- FeTeS in Pmn2_1, +4.5% shear strain between [001] and [100]: PET-OMat-S+D3(BJ) (machine-learned potential) lowest ω_opt(Γ) (< 0 if imaginary) 129.9 cm-1
- titanium platinum silicide TiPtSi2 in Pmma: DFT (r2SCAN) D(E) averaged from about 0.2 eV below to about 0.2 eV above EF 0.455 states/eV per atom
- intermetallic InCuSn2 in Pmma: DFT (PBE) atomic volume 25.3 A^3/atom
- HfSi5N8 in I-4: DFT (PBEsol) electron effective mass m* 0.82 m_e
- sodium osmium oxide Na2OsO4 in P-62m, -1.2% biaxial strain in the (0001) plane: DFT (PBE) (remark: doubtful: the gap is so narrow that the bands may be inverted) hole effective mass (harmonic mean over directions) 1.431 m_e
- TaTiN in P31m: DFT (r2SCAN) D(E) averaged from about 0.2 eV below to about 0.2 eV above EF 0.368 states/eV per atom
- CuNi3Ag2Sn2 in Pmm2: DFT (PBEsol) (remark: doubtful: it relaxed to a cell whose proportions differ from the given one's by over 8%) E_form 0.01 eV per atom
- anti-Ruddlesden–Popper Ca4As2O in I4/mmm, +2% uniaxial strain along [001]: PBE+D3 hole effective mass (harmonic mean over directions) 0.310 m_e